With LAK on r²SCAN geometries, we obtain for an O atom (bonded to 1 Ga and 3 Zn; 3.22 Å from the defect) at an O vacancy holding one H (charge -1; as H on metal; the missing O was bonded to 1 Ga and 2 Zn; nearest metals Zn at 1.3 Å, Zn at 1.6 Å, Ga at 1.7 Å, In at 3.1 Å and Zn at 3.5 Å) in low-density a-InGaZnO4 model with ρ = 5.24 g·cm⁻³ (remark: such values missed their lab check; a learned potential made the glass; metals trap two of the electrons, and in HSE06 such forms are almost never as stable as charge +1; the sign means little, as η is near 1) a ¹⁷O quadrupolar coupling constant C_Q of -1.88 MHz.